Computed values

We ran VASP (PBE+U) on NiO/MgO/Ag(100) under 0.5% compressive strain and found that its work function Φ is 3.68 eV, its ΔE_ordering is 48.1 meV and its separation work is 0.348 J/m2.
We ran r2SCAN+rVV10 on CdSiP2 (I-42d) and found that its V/N is 21 Å3/atom.
We ran r2SCAN+rVV10 on CsPb2Cl5 (cesium lead chloride) (Cmmm) and found that its formation energy per atom is -1.6 eV per atom.
When CsIrSi (cesium iridium silicide) (P4/nmm) is calculated with DFT (PBE), the V/N is 36 Å3/atom.
When the (0001) face of Ti2Hg2O (titanium mercury oxide) (P-3m1) is calculated with DFT (r2SCAN), the surface energy is 0.9 J/m2.
When 40 nm of Si with 4.6×10²⁰ cm⁻³ P on 1×10¹⁸ cm⁻³ In, after 0.0013 s at 1160 °C is calculated with VASP (r2SCAN) with the Fermi model, the Rsh is 138 Ω/sq and the active dopant concentration at the surface is 25.5 10¹⁹ cm⁻³.
When the C defect in Al14Ga31In3N48 (−0.95% strain) is calculated with HSE (32% exact exchange), the energy referenced to the fully relaxed bulk binaries is 50 meV per cation.
When the (201) surface of K7AgSc8Cl16F16 (Fmm2) is calculated with DFT (r2SCAN), the surface energy is 0.4 J/m2.